{"compound": "MAX-phase GaTa2C", "system": "tin-for-tantalum substitution, 1-in-16 replacement", "method": "r2SCAN+SOC", "DOS within ~0.4 eV of E_F [states/eV per atom]": 0.344}
{"compound": "La2Ta2O5Se2", "space_group": "I4/mmm", "system": "neutral La interstitial, 33-atom cell", "method": "PBEsol", "remark": "doubtful: the average over energy may be far from the value at the Fermi level itself, and can even change the other way", "DOS within ~0.4 eV of E_F [states/eV per atom]": 0.366}
{"compound": "PtPdNi2", "space_group": "R-3m", "system": "Co substituting for Ni (next to 9 Ni and 3 Pd), 25% Co", "method": "LDA", "DOS within ~0.4 eV of E_F [states/eV per atom]": 1.454, "spin polarization near E_F [%]": -42.76, "net μ_spin per cell [μ_B]": 4.264, "maximum local spin moment [μ_B]": 1.771}
{"compound": "NiAuSn6", "space_group": "C2/m", "method": "HSE06", "remark": "doubtful", "DOS within ~0.4 eV of E_F [states/eV per atom]": 0.391}
{"compound": "triclinic Al3Pd7", "space_group": "P-1, #2", "method": "r2SCAN", "DOS within ~0.4 eV of E_F [states/eV per atom]": 0.293}
{"compound": "monoclinic Al4RhMg2Ge2", "space_group": "C2/m, #12", "system": "zinc-for-aluminum substitution, 1-in-16 replacement", "method": "HSE12s", "DOS within ~0.4 eV of E_F [states/eV per atom]": 0.153}
{"compound": "hexagonal RuNbGe", "space_group": "P-6m2, #187", "method": "r2SCAN+D3(BJ)-ATM", "DOS within ~0.4 eV of E_F [states/eV per atom]": 0.500}
{"compound": "orthorhombic Zn2Pd5Si", "space_group": "Pbam, #55", "method": "r2SCAN+D3(BJ)", "DOS within ~0.4 eV of E_F [states/eV per atom]": 0.266}
{"compound": "cubic Ti2C", "system": "boron-for-carbon substitution, 25% B doping", "method": "r2SCAN", "DOS within ~0.4 eV of E_F [states/eV per atom]": 0.571}
{"compound": "monoclinic ordered TaWSe3.5Te0.5", "space_group": "Pm, #6", "system": "niobium-for-tantalum substitution (next to 5 Se and 1 Te), 1-in-4 replacement", "method": "rVV10", "DOS within ~0.4 eV of E_F [states/eV per atom]": 0.513}
{"compound": "omega-Ta", "method": "WC", "DOS within ~0.4 eV of E_F [states/eV per atom]": 1.034}
{"compound": "monoclinic GaRu2B", "space_group": "P21/m, #11", "system": "silicon-for-gallium substitution, 1-in-8 replacement", "method": "HSE06", "DOS within ~0.4 eV of E_F [states/eV per atom]": 0.277}